First-principles data

According to DFT-PBEsol, PtNiGeSi (Pmn2_1, no. 31) (+2.4% biaxial strain in the (001) plane) has an average DOS within approximately ±0.2 eV of the Fermi level of 0.275 states/eV per atom, an E(ε) − E(0) of 12.13 meV/atom and an average in-plane normal stress (+ tensile, − compressive) of 5.428 GPa.
At the DFT-PBEsol level, PdLi3 (Pm-3m) shows an average DOS within approximately ±0.2 eV of the Fermi level of 0.327 states/eV per atom.
According to DFT-PBE, GeSi2 (Imma) (remark: doubtful) has an electron band mass of 0.34 m_0.
At the DFT (LDA) level, In2GaAlSe6 (Cm) shows an average volume per atom of 23.7 A^3/atom.